Calculated properties

Calculations on tetragonal (P42/nmc) ZrO2 with Ga on 6.25% of the cation sites and compensating vacancies on 1.56% of the O sites (clamped to the polar phase's (111) plane at 0% biaxial strain, in its own lowest orientation, one quasi-random Zr30Ga2O63 cell) with HSE06 on r2SCAN+rVV10 geometries (remark: not checked against measurements) yield a computed band gap (counting any defect levels) of 5.5 eV. Calculations on the copper–xenon neutral-atom pair in isolation (lowest electronic state found, relative to the separate atoms) with scalar-relativistic LDA (remark: not checked against measurements) yield an interaction energy (0.3 Å apart) of 9438.7 eV, an interaction energy (0.35 Å apart) of 6342.8 eV, an interaction energy (0.4 Å apart) of 4460.5 eV, an interaction energy (0.45 Å apart) of 3155.8 eV, an interaction energy (0.5 Å apart) of 2252.1 eV and an interaction energy (0.6 Å apart) of 1233.3 eV. Calculations on H2 adsorbed on a full inhibitor layer of pivalic acid (bound by tBuCOOH + OH* → C5H9O2* + H2O; 2.8 per nm²) on amorphous SiO2 with 4.1 OH per nm² (1.45 nm² cell, gas at 10 Pa) with transition-state theory on ωB97M-V//r2SCAN+rVV10 (remark: r2SCAN+rVV10 missed its lab check on layers' densities and losses; one patch of a glass that a learned potential made; the slab has a lower form) yield a log10 of the equilibrium fractional coverage by the intact molecule, ignoring reactions (250 °C) of -7.1. With rev-vdW-DF2//r2SCAN+rVV10, we obtain for Sb(SiMe3)3 adsorbed on hydroxylated α-Al2O3(0001), with 15.3 bridging OH per nm² (coverage 0.73 per nm², intact) (remark: not checked against measurements) an adsorption energy (negative if bound) of -0.90 eV. Calculations on NH₂N* dissociation to NHN* + H* at the (101̄5) surface of ruthenium with harmonic transition-state theory on rev-vdW-DF2 (remark: this method missed its lab check on barriers) yield a log10 of the forward rate constant in s⁻¹ (200 °C) of 7.5, a log10 of the forward rate constant in s⁻¹ (300 °C) of 8.5, a log10 of the forward rate constant in s⁻¹ (400 °C) of 9.2 and a log10 of the backward rate constant in s⁻¹ (300 °C, per site at unit coverages) of -0.1. Calculations on polar orthorhombic (Pca2_1) HfO₂, Sn on 6.25% of cation sites, uncompensated O vacancies on 3.12% of O sites (stress-free, one quasi-random Hf30Sn2O62 cell, single domain, axis 1 the long one and 3 along the polarization as counted from fluorite) with GGA-PBEsol (remark: not checked against measurements) yield an elastic constant C44 of 83 GPa, an elastic constant C55 of 83 GPa and an elastic constant C66 of 109 GPa. Calculations on CHC* → CH* + C* on Al/Sc-terminated Al₃Sc(111) with harmonic transition-state theory on rev-vdW-DF2 (remark: this method missed its lab check on barriers) yield a log10 of the forward rate constant in s⁻¹ (200 °C) of 1.6, a log10 of the forward rate constant in s⁻¹ (300 °C) of 3.7 and a log10 of the forward rate constant in s⁻¹ (400 °C) of 5.1. With r²SCAN, we obtain for the point defect Taᵢ in monoclinic HfO₂ (net spin 0 μB at charge +1 and 1 μB at charge 0) (remark: such values missed their lab check) a relaxation energy (charge +1, from the geometry of charge 0) of 0.75 eV, a Huang Rhys factor (charge +1, from the geometry of charge 0) of 28, an effective phonon energy (charge +1, along the +1/0 configuration coordinate) of 19 meV and an effective phonon energy (charge 0, along the +1/0 configuration coordinate) of 23 meV. Calculations on the reaction Mo(CO)4* → Mo(CO)3* + CO* on Si-terminated Mo5Si3(110) with rev-vdW-DF2 (remark: this method puts whole depositions too far uphill) yield a reaction energy (each species adsorbed separately) of -0.29 eV. Calculations on the gas-phase reaction SiMe3(OEt) → SiMe2(OEt) + Me with PBE0-D3(BJ) yield a bond dissociation enthalpy at 298 K of 376.0 kJ/mol and a reaction entropy at 298 K and 1 bar of 170 J/(mol K). With r2SCAN+rVV10, we obtain for the removal of one surface atom as NF3(g) on TiN(100), initially unterminated, after 2.8 N/nm² were exchanged for 3 F each (0.71 nm² cell) (remark: not checked against measurements; a rebuilt layer, which a real surface needn't reach; an upper bound) a removal energy (at the easiest site found, with any ligands taken from the surface) of 18.58 eV. Calculations on the V_Si–Hᵢ pair in diamond cubic Si (charge 0, spin 1/2, about Cs symmetry, nucleus: Si with 3 Si at 2.35 to 2.49 Å, 3.72 Å from the atom with the most spin, mean of 2 alike) with r2SCAN on HSE06 geometries (remark: the isotropic part lacks core polarization) yield an isotropic ²⁹Si hyperfine coupling a of -32.9 MHz and an axial ²⁹Si hyperfine coupling b (A∥ = a + 2b) of -1.80 MHz. Calculations on an O atom (bonded to 2 Ga and 2 Zn; 2.25 Å from the defect) at interstitial H (charge -1; as a hydroxyl; nearest metals Ga at 2.6 Å, In at 2.7 Å, In at 2.7 Å, In at 2.9 Å and Zn at 3.0 Å) in reduced-density amorphous InGaZnO₄ (ρ = 5.24 g cm⁻³) with LAK on r2SCAN geometries (remark: such values missed their lab check; a learned potential made the glass; metals trap two of the electrons, and in HSE06 such forms are almost never as stable as charge +1; includes a lasting rearrangement of the glass) yield a quadrupole coupling C_Q of ¹⁷O of 2.90 MHz. Calculations on the point defect V_Ni⁰ in Ni₃Si (space group Pm3̄m, #221) (removed Ni referred to the pure element) with r2SCAN+rVV10 on rescaled r2SCAN geometries (remark: not checked against measurements) yield a defect formation energy of 1.7 eV. With harmonic transition-state theory on optB88-vdW//rev-vdW-DF2, we obtain for the reaction Ni(acac)* + H* → Ni* + Hacac* on Si-terminated NiSi2(111) (Hacac: acetylacetone (enol), acac: acetylacetonate) (remark: the same calculation in rev-vdW-DF2 missed its lab check on barriers; the barrier may be far too high, as the path may not begin at the reactant's lowest pose; only an estimate, as no saddle converged) a log10 of the forward rate constant in s⁻¹ (200 °C, per site at unit coverages) of -2.6, a log10 of the forward rate constant in s⁻¹ (300 °C, per site at unit coverages) of 0.5, a log10 of the forward rate constant in s⁻¹ (400 °C, per site at unit coverages) of 2.6 and a log10 of the backward rate constant in s⁻¹ (300 °C, per site at unit coverages) of 5.3. With GGA-PBEsol, we obtain for a single adatom of Ru on Cu(100) with one quarter of its top-layer sites taken by Ga (remark: the same calculation in r2SCAN+rVV10 missed its lab check on metal adatoms; the added element's arrangement is assumed) an adsorption energy from the free atom (negative if bound) of -4.747 eV. With r²SCAN, we obtain for Si-doped t-ZrO₂ (P42/nmc) with 6.25% cation substitution and 3.12% of O sites vacant, the vacancies left uncompensated (stress-free, one quasi-random Zr30Si2O62 cell) (remark: the same calculation in r2SCAN+rVV10 missed its lab check) an energy relative to the polar Pca21 phase of -22.1 meV per formula unit. Calculations on substitutional Ni solute on the Zr site at the (0001) deformation fault (I2) in Zr (space group P6₃/mmc, #194) with r²SCAN yield a distance from Ni to its nearest atom (on the site nearest the fault plane) of 2.753 Å, a distance from Ni to its nearest atom (far from the fault) of 2.936 Å and a relaxation volume (far from the fault) of -15.2 Å³. With rev-vdW-DF2, we obtain for I-precovered Mo(110) (6.2 I per nm²) with adsorbed HI (1.12 nm² cell) a shortest bond from adsorbate I to surface Mo of 2.79 Å and a I-H bond length within the adsorbate of 1.76 Å. With rev-vdW-DF2, we obtain for atomic N overlayer on the Co-Si co-terminated (110) face of CoSi₂ (1.21 nm² cell) a work function (0.8 per nm²) of 5.11 eV and a mean Bader charge per adsorbate (0.8 per nm²) of -1.93 e. Calculations on the reaction OSiO* → SiO* + O* on Al-terminated Al3Ti(110) with harmonic transition-state theory on optB88-vdW//rev-vdW-DF2 (remark: the same calculation in rev-vdW-DF2 missed its lab check on barriers; the surface itself rearranges) yield a log10 of the forward rate constant in s⁻¹ (200 °C) of 10.1, a log10 of the forward rate constant in s⁻¹ (300 °C) of 10.7 and a log10 of the forward rate constant in s⁻¹ (400 °C) of 11.1. Calculations on the reaction Ru(tmm)(CO)3 → Ru(tmm)(CO)2* + CO* (Ru(tmm)(CO)3 = tricarbonyl(trimethylenemethane)ruthenium) at a full inhibitor layer of pyridine (bound by pyridine → C5H4N* + ½ H2; 4.7 per nm²) on W(110) (clean surface) (1.48 nm² cell) with optB88-vdW//r2SCAN+rVV10 (remark: not checked against measurements; a higher saddle may lie on the way; an unconfirmed saddle; the inhibitors move aside, over an unknown barrier) yield a transition-state energy (relative to the separated reactants) of 2.09 eV, an activation barrier (from the adsorbed state) of 2.69 eV and a shift of the transition-state energy by the inhibitor (inhibited less uninhibited surface, each at its best site) of 6.64 eV. Calculations on the reaction Rh(acac)(CO)2* → Rh(CO)2* + acac* on Rh(111) precovered with 23.5 B per nm² (1.57 nm² cell, acac: acetylacetonate) with harmonic transition-state theory on optB88-vdW//rev-vdW-DF2 (remark: the same calculation in rev-vdW-DF2 missed its lab check on clean surfaces' barriers; the surface itself rearranges; the layer has a lower arrangement that the search missed; the saddle has no imaginary mode on a rigid slab; the search may have missed a lower arrangement of the layer; may be too fast, as any rise to the separated fragments isn't counted) yield a log10 of the forward rate constant in s⁻¹ (200 °C) of -7.4, a log10 of the forward rate constant in s⁻¹ (300 °C) of -3.9 and a log10 of the forward rate constant in s⁻¹ (400 °C) of -1.3. With GGA-PBEsol, we obtain for gadolinium-doped tetragonal ZrO₂ (space group P42/nmc) with Gd on 6.25% of its cation sites and compensating vacancies on 1.56% of its O sites (clamped to the polar phase's (111) plane at +3% biaxial strain, in its own lowest orientation, one quasi-random Zr30Gd2O63 cell) (remark: the same calculation in r2SCAN+rVV10 missed its lab check; the tetragonal cell is distorted, and is tetragonal only on average) a mean static permittivity (at fixed strain) of 45.7, a static permittivity normal to the film (at fixed strain, with its fourfold axis at about 55° to the film's normal) of 27.5, a lowest principal static permittivity (at fixed strain) of 22.1, a middle principal static permittivity (at fixed strain) of 39.3 and a highest principal static permittivity (at fixed strain) of 75.8. With scalar-relativistic r2SCAN, we obtain for an isolated pair of neutral Ni and Bi atoms (lowest electronic state found, positive if the Bi end is positive) a dipole moment (1.4 Å apart) of 0.37 D, a dipole moment (1.5 Å apart) of -0.05 D, a dipole moment (1.6 Å apart) of -0.38 D, a dipole moment (1.8 Å apart) of -0.73 D, a dipole moment (2 Å apart) of -0.97 D and a dipole moment (2.2 Å apart) of -1.56 D. Calculations on F on O's site in amorphous In-Ga-Zn oxide (In:Ga:Zn = 1:4:1) (at an O site originally bonded to Ga at 1.91 Å, Zn at 1.92 Å, In at 2.44 Å) with HSE (remark: a learned potential made the glass; not checked against measurements; one site in one model) yield a transition level below conduction band (+1/-1) of -0.43 eV. With r²SCAN, we obtain for a freestanding 1.98-nm-thick (110)-oriented thin film of Al₂Cu (space group I4/mcm, #140) (19 atomic layers, both faces Al-terminated and cut 0.77 Å above the next Cu layer) (remark: not checked against measurements) an excess energy over the bulk crystal (0 K, surplus atoms referred to Cu metal) of 0.094 eV/atom and an excess energy per nominal surface area (0 K, surplus atoms referred to Cu metal) of 1.04 J/m². With ωB97M-V//ωB97X-D3(BJ), we obtain for the gas-phase ligand-exchange reaction In(CH₃)₃ + SiH₂Cl₂ → In(CH₃)₂Cl + SiH₂ClCH₃ a Eckart tunneling factor at the highest transition state (100 °C) of 1, a Eckart tunneling factor at the highest transition state (200 °C) of 1, a Eckart tunneling factor at the highest transition state (300 °C) of 1 and a Eckart tunneling factor at the highest transition state (400 °C) of 1. With ωB97M(2)//PBE0-D3(BJ), we obtain for the gas-phase reaction Ga(NEtMe) → Ga(NHMe) + C2H4 (remark: not checked against measurements) a reaction enthalpy at 298 K of 84.3 kJ/mol. With r2SCAN ΔSCF on HSE06 geometries, we obtain for an O atom (bonded to 3 Zr at 1.95 to 2.26 Å; 0.1 Å into the amorphous SiO2 from the SiO2/ZrO2 interface nearest the channel's lower face) in a stack of ZrO₂/SiO₂/(001) Si heterostructure (remark: atoms' shifts narrowly missed their lab check; one small model of the interface; a final state kept from drawing electrons into an empty level) a core-level O 1s binding-energy shift (relative to the mean line inside the amorphous SiO2 on the channel's upper face) of -1.29 eV. Calculations on gaseous RuCl⁺ (quintet, cation of: ruthenium monochloride) with ωB97X-D3(BJ) yield a Hirshfeld charge on the Ru atom of 0.98 e, a Hirshfeld charge on the Cl atom of 0.02 e, a Hirshfeld spin population on the Ru atom of 3.48 and a Hirshfeld spin population on the Cl atom of 0.52. With r2SCAN on r2SCAN+rVV10 geometries, we obtain for an F atom (bonded to N of the surface) of reacted ClF3 (split into ClF2 (with no bond to the surface) and F (on N)) on β-Si₃N₄(0001) surface with 6.0 NH₂ and 6.0 NH groups per nm² (coverage 0.67 per nm²) (remark: other products may be lower) a Bader charge of F (ground state) of -0.36 e.